## orthorhombic Pb3SeO6 in #63, in the unit cell of Pb3SO6
rVV10 results
conduction-band effective mass: 0.48 m₀

## orthorhombic tin scandium tantalum oxide Sn2ScTaO6 in #25
DFT-LDA results
conduction-band effective mass: 0.32 m₀

## trigonal TiSiC2 in #156
DFT (PBE) results
remark: doubtful
conduction-band effective mass: 0.27 m₀

## WMoS2Se2 in P-6m2
DFT-LDA results
conduction-band effective mass: 0.63 m₀

## InGa2AlO6 in R3, +0.75% biaxial strain in the (0001) plane
DFT (PBE) results
conduction-band effective mass: 0.23 m₀

## orthorhombic K2SbNbO6 in #25, (100) in-plane biaxial strain of -2%
DFT (PBEsol) results
conduction-band effective mass: 0.26 m₀

## rhombohedral barium vanadium manganese oxide Ba3VMnO8 in #160
DFT (PBEsol) results
conduction-band effective mass: 1.87 m₀

## Ag2CaO2 in C2/c
revPBE results
conduction-band effective mass: 0.83 m₀